First-principles data

- low-cristobalite SiO2(101) carrying 4.9 single (Q³) SiOH groups per 100 Å², reaction Ge-O-H* + GaMe3 → Ge-O-GaMe2* + CH4 (next cycle's ligand exchange; following O-H* + GeCl4 → O-GeCl3* + HCl and then O-GeCl3* + H2O → O-GeCl2(OH)* + HCl and then O-GeCl2(OH)* + H2O → O-GeCl(OH)2* + HCl and then O-GeCl(OH)2* + H2O → O-Ge(OH)3* + HCl; the grafted Ge is bonded to one O of the surface), 1.63 nm² cell: HSE06-D3(BJ)//r2SCAN+rVV10 with a ωB97M-V cluster correction (remark: r2SCAN+rVV10 missed its lab check on barriers) activation barrier (from the adsorbed state) 0.92 eV, transition-state energy (relative to the separated reactants) 0.05 eV, reverse barrier (from the adsorbed products) 1.65 eV, overall barrier (largest rise from any state to a later one, desorption included) 0.92 eV
- m-hafnium oxide, Ca(Hf)–Li(i) center, charge -1, atom: Li with 5 O at 1.89 to 2.26 Å, 1 Ca at 2.33 Å and 1 Hf at 2.63 Å, part of the defect: HSE06 ΔSCF on r2SCAN geometries (remark: such values missed their lab check, which had only other elements) core-level Li 1s binding-energy shift (relative to Li on Hf's site at charge -3) 0.90 eV